According to HSE06@PBE, a 2D sheet of moly disulfide has a calculated minimum vertical band gap of 2.178 eV.
At the PBE0 level, Na3Ag3O2I2 (space group P-4m2) (+2% biaxial strain in the (001) plane) shows a calculated minimum vertical band gap of 3.495 eV.
At the DFT-r2SCAN level, cubic barium metatitanate (+1.6% biaxial strain in (001), no Poisson relaxation) shows a calculated minimum vertical band gap of 2.296 eV. When unstrained BaTiO3 (Pm-3m) is measured, the band gap is 3.41 eV (thermal gap from high-temperature equilibrium conductivity (above 600 C), conductivity minimum vs PO2).
According to DFT-PBEsol, a 2D sheet of zirconium nitride bromide has a calculated minimum vertical band gap of 1.748 eV.